crystal  space group  case  method  remark  result
surface reaction MoP(PF3)2(ads) → Mo(PF3)2(ads) + P(ads) on the Mo/N-terminated (001) plane of β-Mo2N  -  -  harmonic transition-state theory on r²SCAN+rVV10//rev-vdW-DF2  the same calculation in rev-vdW-DF2 missed its lab check on barriers; the saddle has no imaginary mode on a rigid slab  log10 k_f(200 °C) in s⁻¹ 12.5; log10 k_f(300 °C) in s⁻¹ 12.6; log10 k_f(400 °C) in s⁻¹ 12.6; base-10 logarithm of the per-site reverse rate constant in s⁻¹ at 300 °C and unit coverages 9.9
hexagonal lanthanum oxide  -  Hf_La-Sr_La complex, charge -2, on the O site with 4 La at 2.37 to 2.45 Å, atom: O with 1 Hf at 2.16 Å, 3 La at 2.59 to 2.79 Å and 1 Sr at 2.88 Å, 2.2 Å from the defect  r²SCAN  -  ground-state q_Bader(O) -1.43 e; change in O Bader charge relative to the perfect crystal 0.01 e
amorphous mixed oxide of indium, gallium and zinc in the atomic proportions 1:1:2  -  Zn atom (bonded to 3 O; to 4 O without the defect; 2.50 Å from the defect) at an O vacancy holding two H (charge +2; as one H on metal and a hydroxyl; the missing O was bonded to 1 Ga and 2 Zn; nearest metals Ga at 1.9 Å, Zn at 2.0 Å, Zn at 2.5 Å, Ga at 3.3 Å and Zn at 3.4 Å)  HSE06 on r²SCAN geometries  such values missed their lab check; a learned potential made the glass  C_Q(⁶⁷Zn) 52.3 MHz
the reaction SiH4* → SiH3* + H* on Mo(110) precovered with 2.7 N(CH3)2 per nm²  -  1.12 nm² cell  optB88-vdW//rev-vdW-DF2  not checked against measurements; an adsorbed state may be short-lived; it may split as it lands  ΔE_r (each adsorbed species calculated separately) -0.41 eV
3C-SiC  F-43m  I on C's site, charge +1, no free-carrier scattering, 1e20 defects/cm³  HSE06 (partly with r²SCAN force constants) + T-matrix and Boltzmann transport  the same calculation in r2SCAN missed its lab check on dopants that give free carriers; the defect's scattering is probably a little low; from a small supercell, whose images affect the defect strongly  mean defect-induced phonon scattering rate at 2 THz 2.7 ns⁻¹; mean defect-induced phonon scattering rate at 3 THz 150 ns⁻¹; mean defect-induced phonon scattering rate at 4 THz 240 ns⁻¹; mean defect-induced phonon scattering rate at 6 THz 62 ns⁻¹; mean defect-induced phonon scattering rate at 8 THz 110 ns⁻¹; mean defect-induced phonon scattering rate at 12 THz 110 ns⁻¹
the reaction Ru(acac)3* → Ru(CH3C(O)CHC(CH2)O)(acac)2* + H* on Ru(0001) precovered with 5.7 NH per nm²  -  1.59 nm² cell, acac: acetylacetonate  RPBE//rev-vdW-DF2  any barrier to entering the layer is left out  transition-state energy referenced to the vapour-phase reactant 2.72 eV
vacant O site in amorphous In–Zn oxide (In:Zn = 1:1)  -  162-atom supercell, sample 3  HISS + transition-state theory with r²SCAN prefactors  a learned potential made the glass; not checked against measurements; corrected for the glass's own relaxation  lg(D / cm² s⁻¹) at 100 °C for q = +2 -18.0; lg(D / cm² s⁻¹) at 200 °C for q = +2 -14.6
clean GaN(10-10) surface  -  ordered monolayer of the thiol C11H24OS (R-SH → RS* + H*, R = 11-hydroxyundecyl, H* on a surface anion), molecular coverage 3.04 nm⁻², 1 per periodic cell  rev-vdW-DF2  this kind of calculation missed its lab check; such tilts were far too large  polar angle of the tail axis measured from the substrate normal 58 degrees
a-SiO2 surface at a coverage of 4.1 F nm⁻²  -  etch step (*O)SiF3 + HCl(g) → *OH + SiClF3(g) (HCl breaking the last Si-O back bond; once the site has reacted with 2 HF), reaction site: Si, initial bonds to F: 1.56, 1.57 and 1.57 Å, to O: 1.60 Å, bond broken: 1.60 Å, cell area: 1.45 nm²  HSE06-D3(BJ)//r²SCAN+rVV10  one edge is a state of the slab's back; one patch of a glass that a learned potential made; one site of one small amorphous model; the surface is metastable, as it has a lower form  calculated E_g of the thin slab before reaction, surface states included 7.71 eV; pre-reaction highest occupied energy level of the slab with respect to vacuum -9.67 eV; E_LUMO − E_vac of the slab before reaction -1.96 eV; calculated thin-slab band gap including surface states at the transition state 7.34 eV; calculated post-step slab gap (thin slab, incl. surface states, free of gaseous products) 7.61 eV; E_HOMO − E_vac of the slab (after the step, any gaseous product desorbed) -9.44 eV
gas-phase metathesis [CoCl2(tmeda)] + AlH(CH3)2 → [CoHCl(tmeda)] + Al(CH3)2Cl  -  tmeda: tetramethylethylenediamine  collision-limit rate theory on PW6B95-D3(BJ)//ωB97X-D3(BJ)  not checked against measurements; no saddle was found, and the real rate may be far lower  upper bound on log10(k_∞/cm³ molecule⁻¹ s⁻¹) at 100 °C -10.7; upper bound on log10(k_∞/cm³ molecule⁻¹ s⁻¹) at 200 °C -10.3; upper bound on log10(k_∞/cm³ molecule⁻¹ s⁻¹) at 300 °C -10.0; upper bound on log10(k_∞/cm³ molecule⁻¹ s⁻¹) at 400 °C -9.8
substitutional Ir at the Nb site 1.2 Å below the Si-terminated NbSi2(10-12) surface  -  -  r²SCAN+rVV10 on rescaled rev-vdW-DF2 geometries  the same calculation in rev-vdW-DF2 missed its lab check on pure metals  ΔE_sub (Ir from Ir(s), Nb to Nb(s)) 0.09 eV; E_segr from a like site at 4.1 Å depth to this site (negative if exothermic) -0.99 eV
hydroxylated α-Al2O3(1-102), with 4.1 terminal OH and 4.1 bridging OH per nm², after replacing 8.2 OH per nm² by Cl  -  surface area of 1.22 nm² per cell  RPBE//r²SCAN+rVV10  a rebuilt layer, which a real surface needn't reach; the starting surface has a lower form  change in the vacuum level from the unmodified surface, with potentials aligned deep in the slab 1.85 eV
third intermediate along the aqueous NH3 etching pathway of silicon nitride, modeled as Si-N bond cleavage in the Si(NH2)3-NH2 cluster  -  3 further explicit waters, etchant at 1 mol/L, associative path; at this point: adduct  ωB97M-V/SMD//B3LYP-D4  -  Wiberg bond order between the central Si and the leaving N 0.32; intrinsic atomic orbital partial charge on the central silicon atom 1.68 e; IAO charge q(N) of the leaving atom -0.77 e
O_i defect in amorphous In-Ga-Zn oxide, cation ratio In:Ga:Zn = 2:3:1  -  site hosting a peroxide anion at net defect charge 0, cation–O distances 2.09 Å (Ga), 2.26 and 2.42 Å (both In) for one atom, 2.18 and 2.28 Å (both In) for the other  DD-PBE0  a learned potential made the glass; not checked against measurements, and a related check on crystals missed; a single hole may be bound too weakly; one site in one model; includes a lasting rearrangement of the glass; a lower form of another sort isn't counted  correlation energy U including structural relaxation -0.93 eV
vacancy-compensated Ca-doped Pca2₁ Hf0.5Zr0.5O2, Ca on 6.25% of cation sites and vacancies on 3.12% of O sites  -  (001) layer under equibiaxial strain of -2%, one Hf15Zr15Ca2O62 special quasi-random cell, domain-wall-free switching with interchange of spacer and polar sublayers  GGA-PBEsol  the same calculation in r2SCAN+rVV10 missed its lab check; real films switch at far lower fields  intrinsic E_c from the steepest slope of the path (forward) 8.4 MV/cm; intrinsic switching field from the maximum slope of the energy path, backward 2.5 MV/cm
substitutional nitrogen (N_O) near the interface in an amorphous SiO2-on-InGaZnO4 stack, both layers amorphous  -  z = 1.3 Å into amorphous SiO2, with z = 0 at interface 1  TASK  one site in one model; the same calculation in HSE06 missed its lab check  0/-1 trap level above the valence band edge of amorphous InGaZnO4 1.03 eV
(2×1)-reconstructed Si(100) surface with each dimer atom capped by a single Br  -  etch step (*Si)2(*SiBr)SiBr + H2O(g) → (*Si)2SiBr(OH) + *SiHBr (H2O breaking the Si-Si dimer bond), simulation cell of 1.18 nm²  r²SCAN+rVV10  this method missed its lab check on barriers  E_a (from the adsorbed state) 1.85 eV; effective activation energy E_a,eff (greatest rise from any state to any later state) 1.85 eV
Ni(111) with its terrace covered by 1.2 Cl per nm²  -  etch step *Ni + *Cl → NiCl(g) (the Ni is an adatom, and takes Cl from the terrace), surface area of 0.83 nm² per cell  r²SCAN+rVV10  -  Bader charge on the reacting Cl atom in the transition state -0.56 e
amorphous mixed oxide of indium, gallium and zinc in the atomic proportions 4:1:1  -  O atom (bonded to 3 In; 3.39 Å from the defect) at an O vacancy with one H 3.2 Å away (charge -1; as H on metal; the missing O was bonded to 2 In, 1 Ga and 1 Zn; the metals nearest to the vacant site are Ga at 1.5 Å, In at 1.9 Å, In at 2.1 Å, Ga at 3.7 Å and In at 3.8 Å)  r²SCAN  such values missed their lab check; a learned potential made the glass; it may ionize in a larger cell; metals trap two of the electrons, and in HSE06 such forms are almost never as stable as charge +1; includes a lasting rearrangement of the glass  electric quadrupole coupling constant C_Q of the O-17 nucleus 5.32 MHz; EFG tensor asymmetry 0.55
aqueous oxidation of the Si-B bond of SiH2(OH)-BH3⁻ (a cluster model of boron-doped silicon) by H2O2 with F⁻  -  3 extra explicit H2O, preassociated etchant at 1 mol/L, concerted oxidation  r²SCAN-D4/SMD//B3LYP-D4  this method missed its lab check; continuum solvation is poor at so high a charge  Gibbs free energy of activation ΔG‡ at 25 °C for the greatest climb from the reactants or any previously reached minimum 96.6 kJ mol⁻¹; log10 of the reaction rate per bond in 1/s from the Eyring equation at 25 °C with the preassociated etchant complex at 1 M -4.1
sphalerite-type ZnS(110) with a 2:1 mix of molecular and dissociated (SH + H) H2S, totaling one molecule per surface Zn  -  band of the S-H stretch of weakly hydrogen-bonded SH bonded to three Zn (one mode per cell) at the reacting site after the step S-H* + HfCl4 → S-HfCl3* + HCl, in-plane cell area of 1.2 nm²  r²SCAN+rVV10  the product may have lower forms; rough for a hydrogen-bonded group  Morse-estimated fundamental ν_01 2191 1/cm
reaction CoH(PF3)4* → CoH(PF3)3* + PF3* on the Co/Si termination of CoSi(100) precovered by Cl at 6.4 per nm²  -  in-plane cell area 1.56 nm²  RPBE//rev-vdW-DF2  the reactant is unbound in this method, so this means little  forward activation barrier from the adsorbed reactant 1.82 eV
amorphous In-Ga oxide (In:Ga = 2:1)  -  In atom (with a share of the trapped electrons; neighbours O at 2.10, 2.18 and 2.40 Å; H at 2.11 Å; nearest metal In at 2.82 Å; 1.4 Å from the defect) at an O vacancy with one H 2.6 Å away (charge -1; as H on metal; the missing O was bonded to 2 In and 1 Ga; the metals nearest to the vacant site are In at 1.4 Å, In at 1.9 Å, Ga at 2.2 Å, In at 3.4 Å and In at 3.4 Å)  LAK on r²SCAN geometries  such values missed their lab check, which had only other elements; a learned potential made the glass; metals trap two of the electrons, and in HSE06 such forms are almost never as stable as charge +1  indium-115 quadrupolar coupling C_Q -363 MHz; EFG tensor asymmetry 0.50
a-In-Zn-O (cation ratio In:Zn = 2:1)  -  Zn atom (neighbours O at 1.88, 1.91, 2.03 and 2.17 Å; nearest metal In at 3.05 Å; 3.6 Å from the defect) at an O vacancy (charge +2; the missing O was bonded to 3 In; nearest metals In at 2.1 Å, In at 2.5 Å, In at 2.8 Å, Zn at 3.0 Å and Zn at 3.3 Å)  LAK on r²SCAN geometries  such values missed their lab check; a learned potential made the glass; includes a lasting rearrangement of the glass; the sign means little, as η is near 1  C_Q(⁶⁷Zn) 27.4 MHz; EFG tensor asymmetry 0.90